{"compound": "monoclinic ZrO2 (P21/c)", "system": "+3% biaxial strain relative to the polar phase's (101) plane, lowest-energy orientation for this phase", "method": "r²SCAN+rVV10", "remark": "not checked against measurements", "shortest edge of the pseudocubic cell [Å]": 5.034, "middle edge of the pseudocubic cell [Å]": 5.149, "longest edge of the pseudocubic cell [Å]": 5.213}
{"compound": "(Y, Ta) co-doped monoclinic Hf0.5Zr0.5O2 (P21/c) with 3.12% Y and 3.12% Ta on the cation sites", "system": "0 GPa, Hf15Zr15YTaO64 quasirandom supercell, single configuration", "method": "DFT-LDA", "remark": "not checked against measurements", "shortest edge of the pseudocubic cell [Å]": 5.071, "middle edge of the pseudocubic cell [Å]": 5.165, "longest edge of the pseudocubic cell [Å]": 5.228}
{"compound": "Dy-doped, O-deficient tetragonal Hf0.5Zr0.5O2 (P42/nmc) with Dy on 12.5% of cation sites and compensating vacancies on 3.12% of O sites", "system": "0 GPa, Hf14Zr14Dy4O62 quasirandom supercell, single configuration", "method": "r2SCAN meta-GGA", "remark": "not checked against measurements; the tetragonal cell is distorted, and is tetragonal only on average; nearer to cubic than to tetragonal", "shortest edge of the pseudocubic cell [Å]": 5.128, "middle edge of the pseudocubic cell [Å]": 5.139, "longest edge of the pseudocubic cell [Å]": 5.151}
{"compound": "antipolar Pbca phase of Hf0.5Zr0.5O2 with Ga substituted on 6.25% of the cation sites and 1.56% of the O sites vacant for charge compensation", "system": "Hf15Zr15Ga2O63 SQS supercell, one configuration, matched to the polar phase's (001) plane at -1% biaxial strain, own lowest-energy orientation", "method": "GGA-PBEsol", "remark": "not checked against measurements", "shortest edge of the pseudocubic cell [Å]": 4.973, "middle edge of the pseudocubic cell [Å]": 5.079, "longest edge of the pseudocubic cell [Å]": 5.183}
{"compound": "antipolar orthorhombic Pbca HfO2 with a titanium cation fraction of 6.25%", "system": "Hf30Ti2O64 SQS supercell, one configuration, matched to the polar phase's (111) plane at +2% biaxial strain, own lowest-energy orientation", "method": "r²SCAN+rVV10", "remark": "not checked against measurements", "shortest edge of the pseudocubic cell [Å]": 5.025, "middle edge of the pseudocubic cell [Å]": 5.073, "longest edge of the pseudocubic cell [Å]": 5.254}
{"compound": "P21/c monoclinic phase of HfO2 with Ba dopants at 3.12% of cation sites and charge-neutralizing O vacancies at 1.56% of sites", "system": "Hf31BaO63 SQS supercell, one configuration, matched to the polar phase's (001) plane at 0% biaxial strain, own lowest-energy orientation", "method": "r2SCAN meta-GGA", "remark": "not checked against measurements", "shortest edge of the pseudocubic cell [Å]": 5.033, "middle edge of the pseudocubic cell [Å]": 5.269, "longest edge of the pseudocubic cell [Å]": 5.287}
{"compound": "P21/c monoclinic phase of HfO2 with Nd dopants at 18.8% of cation sites and charge-neutralizing O vacancies at 4.69% of sites", "system": "0 GPa, Hf26Nd6O61 quasirandom supercell, single configuration", "method": "GGA-PBEsol", "remark": "not checked against measurements", "shortest edge of the pseudocubic cell [Å]": 5.193, "middle edge of the pseudocubic cell [Å]": 5.236, "longest edge of the pseudocubic cell [Å]": 5.323}
{"compound": "cerium-doped tetragonal-phase ZrO2 (P42/nmc), doping level 6.25% of cation sites", "system": "Zr30Ce2O64 SQS supercell, one configuration, matched to the polar phase's (111) plane at +2% biaxial strain, own lowest-energy orientation", "method": "r²SCAN+rVV10", "remark": "not checked against measurements; the tetragonal cell is distorted, and is tetragonal only on average", "shortest edge of the pseudocubic cell [Å]": 5.135, "middle edge of the pseudocubic cell [Å]": 5.137, "longest edge of the pseudocubic cell [Å]": 5.277}
{"compound": "tetragonal (P42/nmc) HfO2 with La on 6.25% of the cation sites, compensating vacancies on 1.56% of the O sites and uncompensated vacancies on 1.56% of the O sites", "system": "stress-free, one quasi-random Hf30La2O62 cell", "method": "DFT-LDA", "remark": "not checked against measurements; the tetragonal cell is distorted, and is tetragonal only on average", "shortest edge of the pseudocubic cell [Å]": 5.061, "middle edge of the pseudocubic cell [Å]": 5.064, "longest edge of the pseudocubic cell [Å]": 5.091}
{"compound": "tetragonal (P42/nmc) Hf0.5Zr0.5O2 with Sb on 6.25% of the cation sites and compensating vacancies on 1.56% of the O sites", "system": "stress-free, one quasi-random Hf15Zr15Sb2O63 cell", "method": "r2SCAN meta-GGA", "remark": "not checked against measurements; the tetragonal cell is distorted, and is tetragonal only on average", "shortest edge of the pseudocubic cell [Å]": 5.097, "middle edge of the pseudocubic cell [Å]": 5.108, "longest edge of the pseudocubic cell [Å]": 5.234}
{"compound": "tetragonal (P42/nmc) ZrO2 co-doped with Gd on 6.25% and Sc on 6.25% of the cation sites, with compensating vacancies on 3.12% of the O sites", "system": "0 GPa, Zr28Gd2Sc2O62 quasirandom supercell, single configuration", "method": "GGA-PBEsol", "remark": "not checked against measurements", "shortest edge of the pseudocubic cell [Å]": 5.097, "middle edge of the pseudocubic cell [Å]": 5.113, "longest edge of the pseudocubic cell [Å]": 5.124}
{"compound": "P21/c monoclinic phase of Hf0.25Zr0.75O2 with Ce dopants occupying 3.12% of cation sites", "system": "0 GPa, Zr24Hf7CeO64 quasirandom supercell, single configuration", "method": "r2SCAN meta-GGA", "shortest edge of the pseudocubic cell [Å]": 5.159, "middle edge of the pseudocubic cell [Å]": 5.225, "longest edge of the pseudocubic cell [Å]": 5.334}
{"compound": "monoclinic (P21/c) HfO2 with Si on 6.25% of the cation sites, with the dopants filling adjacent cation planes in turn, normal to the polar phase's b axis", "system": "stress-free, Hf30Si2O64 cell", "method": "r²SCAN+rVV10", "remark": "not checked against measurements", "shortest edge of the pseudocubic cell [Å]": 5.079, "middle edge of the pseudocubic cell [Å]": 5.104, "longest edge of the pseudocubic cell [Å]": 5.320}
{"compound": "ZrO2 in the monoclinic P21/c structure, Si content 6.25% of cation sites, uncompensated oxygen-vacancy content 3.12% of oxygen sites", "system": "0 GPa, Zr30Si2O62 quasirandom supercell, single configuration", "method": "DFT-LDA", "remark": "not checked against measurements", "shortest edge of the pseudocubic cell [Å]": 5.112, "middle edge of the pseudocubic cell [Å]": 5.113, "longest edge of the pseudocubic cell [Å]": 5.288}
{"compound": "monoclinic HfO2 (P21/c)", "system": "0% biaxial strain relative to the polar phase's (001) plane, lowest-energy orientation for this phase", "method": "r²SCAN+rVV10", "remark": "not checked against measurements", "shortest edge of the pseudocubic cell [Å]": 5.019, "middle edge of the pseudocubic cell [Å]": 5.231, "longest edge of the pseudocubic cell [Å]": 5.243}
{"compound": "tetragonal (P42/nmc) HfO2 co-doped with Al on 12.5% and Ge on 6.25% of the cation sites, with compensating vacancies on 3.12% of the O sites", "system": "0 GPa, Hf26Al4Ge2O62 quasirandom supercell, single configuration", "method": "HSE06 hybrid DFT", "remark": "not checked against measurements; the tetragonal cell is distorted, and is tetragonal only on average", "shortest edge of the pseudocubic cell [Å]": 5.016, "middle edge of the pseudocubic cell [Å]": 5.030, "longest edge of the pseudocubic cell [Å]": 5.166}
{"compound": "Hf0.5Zr0.5O2 in the monoclinic P21/c structure, Ge content 3.12% of cation sites, uncompensated oxygen-vacancy content 1.56% of oxygen sites", "system": "0 GPa, Zr16Hf15GeO63 quasirandom supercell, single configuration", "method": "HSE06 hybrid DFT", "remark": "not checked against measurements", "shortest edge of the pseudocubic cell [Å]": 5.134, "middle edge of the pseudocubic cell [Å]": 5.196, "longest edge of the pseudocubic cell [Å]": 5.317}
{"compound": "tellurium-doped tetragonal-phase HfO2 (P42/nmc), doping level 6.25% of cation sites", "system": "0 GPa, Hf30Te2O64 quasirandom supercell, single configuration", "method": "HSE06 hybrid DFT", "remark": "not checked against measurements; the tetragonal cell is distorted, and is tetragonal only on average", "shortest edge of the pseudocubic cell [Å]": 5.090, "middle edge of the pseudocubic cell [Å]": 5.100, "longest edge of the pseudocubic cell [Å]": 5.215}
{"compound": "Gd-doped, O-deficient tetragonal HfO2 (P42/nmc) with Gd on 6.25% of cation sites and compensating vacancies on 1.56% of O sites", "system": "Hf30Gd2O63 SQS supercell, one configuration, matched to the polar phase's (111) plane at -3% biaxial strain, own lowest-energy orientation", "method": "DFT-LDA", "remark": "not checked against measurements; the tetragonal cell is distorted, and is tetragonal only on average", "shortest edge of the pseudocubic cell [Å]": 5.063, "middle edge of the pseudocubic cell [Å]": 5.084, "longest edge of the pseudocubic cell [Å]": 5.197}
{"compound": "monoclinic (P21/c) ZrO2 with N on 1.56% of the anion sites and F on 1.56% of the anion sites", "system": "stress-free, Zr32O62NF cell", "method": "r²SCAN+rVV10", "remark": "not checked against measurements", "shortest edge of the pseudocubic cell [Å]": 5.141, "middle edge of the pseudocubic cell [Å]": 5.226, "longest edge of the pseudocubic cell [Å]": 5.306}
{"compound": "antipolar Pbca phase of ZrO2 with Gd substituted on 6.25% of the cation sites and 1.56% of the O sites vacant for charge compensation", "system": "Zr30Gd2O63 SQS supercell, one configuration, matched to the polar phase's (001) plane at -2% biaxial strain, own lowest-energy orientation", "method": "r2SCAN meta-GGA", "remark": "not checked against measurements", "shortest edge of the pseudocubic cell [Å]": 4.997, "middle edge of the pseudocubic cell [Å]": 5.186, "longest edge of the pseudocubic cell [Å]": 5.297}
{"compound": "monoclinic (P21/c) ZrO2 with Ca on 3.12% of the cation sites and compensating vacancies on 1.56% of the O sites", "system": "stress-free, one quasi-random Zr31CaO63 cell", "method": "r²SCAN+rVV10", "remark": "not checked against measurements", "shortest edge of the pseudocubic cell [Å]": 5.143, "middle edge of the pseudocubic cell [Å]": 5.229, "longest edge of the pseudocubic cell [Å]": 5.310}
{"compound": "monoclinic (P21/c) ZrO2 with Ti on 6.25% of the cation sites", "system": "clamped to the polar phase's (111) plane at +2% biaxial strain, in its own lowest orientation, one quasi-random Zr30Ti2O64 cell", "method": "DFT-LDA", "remark": "not checked against measurements", "shortest edge of the pseudocubic cell [Å]": 4.902, "middle edge of the pseudocubic cell [Å]": 5.058, "longest edge of the pseudocubic cell [Å]": 5.279}
{"compound": "(La, Nb) co-doped monoclinic ZrO2 (P21/c) with 3.12% La and 3.12% Nb on the cation sites", "system": "0 GPa, Zr30LaNbO64 quasirandom supercell, single configuration", "method": "r²SCAN+rVV10", "remark": "not checked against measurements", "shortest edge of the pseudocubic cell [Å]": 5.140, "middle edge of the pseudocubic cell [Å]": 5.247, "longest edge of the pseudocubic cell [Å]": 5.287}
{"compound": "antipolar orthorhombic Pbca HfO2 with a tellurium cation fraction of 12.5%", "system": "0 GPa, Hf28Te4O64 quasirandom supercell, single configuration", "method": "DFT-LDA", "remark": "not checked against measurements", "shortest edge of the pseudocubic cell [Å]": 4.987, "middle edge of the pseudocubic cell [Å]": 5.038, "longest edge of the pseudocubic cell [Å]": 5.211}
{"compound": "monoclinic (P21/c) Hf0.5Zr0.5O2 with Al on 3.12% of the cation sites, Ga on 3.12% of the cation sites and compensating vacancies on 1.56% of the O sites", "system": "stress-free, one quasi-random Hf15Zr15AlGaO63 cell", "method": "r2SCAN meta-GGA", "remark": "not checked against measurements", "shortest edge of the pseudocubic cell [Å]": 5.131, "middle edge of the pseudocubic cell [Å]": 5.163, "longest edge of the pseudocubic cell [Å]": 5.319}
{"compound": "(Y, Ta) co-doped monoclinic Hf0.5Zr0.5O2 (P21/c) with 6.25% Y and 6.25% Ta on the cation sites", "system": "0 GPa, Hf14Zr14Y2Ta2O64 quasirandom supercell, single configuration", "method": "DFT-LDA", "remark": "not checked against measurements", "shortest edge of the pseudocubic cell [Å]": 5.076, "middle edge of the pseudocubic cell [Å]": 5.169, "longest edge of the pseudocubic cell [Å]": 5.231}
{"compound": "La-doped, O-deficient tetragonal ZrO2 (P42/nmc) with La on 6.25% of cation sites and compensating vacancies on 1.56% of O sites", "system": "Zr30La2O63 SQS supercell, one configuration, matched to the polar phase's (001) plane at -1% biaxial strain, own lowest-energy orientation", "method": "r2SCAN meta-GGA", "remark": "not checked against measurements", "shortest edge of the pseudocubic cell [Å]": 5.048, "middle edge of the pseudocubic cell [Å]": 5.154, "longest edge of the pseudocubic cell [Å]": 5.264}
{"compound": "tetragonal (P42/nmc) Hf0.5Zr0.5O2 with Ca on 3.12% of the cation sites and compensating vacancies on 1.56% of the O sites", "system": "clamped to the polar phase's (111) plane at 0% biaxial strain, in its own lowest orientation, one quasi-random Zr16Hf15CaO63 cell", "method": "DFT-LDA", "remark": "not checked against measurements", "shortest edge of the pseudocubic cell [Å]": 5.022, "middle edge of the pseudocubic cell [Å]": 5.025, "longest edge of the pseudocubic cell [Å]": 5.117}
{"compound": "(La, Nb) co-doped monoclinic HfO2 (P21/c) with 6.25% La and 6.25% Nb on the cation sites", "system": "0 GPa, Hf28La2Nb2O64 quasirandom supercell, single configuration", "method": "HSE06 hybrid DFT", "remark": "not checked against measurements", "shortest edge of the pseudocubic cell [Å]": 5.161, "middle edge of the pseudocubic cell [Å]": 5.196, "longest edge of the pseudocubic cell [Å]": 5.343}
{"compound": "P21/c monoclinic phase of HfO2 with Sm dopants at 12.5% of cation sites and charge-neutralizing O vacancies at 3.12% of sites", "system": "0 GPa, Hf28Sm4O62 quasirandom supercell, single configuration", "method": "r²SCAN+rVV10", "remark": "not checked against measurements", "shortest edge of the pseudocubic cell [Å]": 5.154, "middle edge of the pseudocubic cell [Å]": 5.217, "longest edge of the pseudocubic cell [Å]": 5.307}
{"compound": "polar orthorhombic (Pca21) Hf0.5Zr0.5O2", "system": "clamped to the polar phase's (111) plane at +3% biaxial strain, in its own lowest orientation, one quasi-random Hf16Zr16O64 cell", "method": "r2SCAN meta-GGA", "remark": "not checked against measurements", "shortest edge of the pseudocubic cell [Å]": 5.117, "middle edge of the pseudocubic cell [Å]": 5.125, "longest edge of the pseudocubic cell [Å]": 5.343}